Formula; System; Functional; Remark; Transition-state energy relative to the gas-phase reactant [eV]
reaction Ir(C2H4)2(Cp)* → Ir(cyclo[CCHCHCHCH])(C2H4)2* + H* on Ir(111) precovered with 1.9 (Cp) per nm²; 1.61 nm² of surface per periodic cell; optB88-vdW//rev-vdW-DF2; "the same calculation in rev-vdW-DF2 missed its lab check on clean surfaces' barriers; the layer has a lower arrangement that the search missed; the barrier may be too high, as the path starts above the reactants' lowest state; any barrier to entering the layer is left out"; -0.67